Bi₂La₃Se (space group Immm) was studied in PET-OMAD-S (machine-learned potential), where its average volume per atom equals 32.8 Å3/atom.

Within PET-OMat-S (machine-learned potential), Hf4Ge4SeS3 (space group I4mm) is found to have a shear modulus (VRH average) of 75.78 GPa, a modulus of elasticity (Hill average) of 187.6 GPa, an ω_max(Γ) of the simulation cell of 286.1 cm^-1, an alloy formation enthalpy from the P4/nmm parent compounds HfGeSe and HfGeS of 10.06 meV atom⁻¹, a ν_VRH of 0.237 and a longitudinal wave velocity of the polycrystalline aggregate of 4.915 km/s.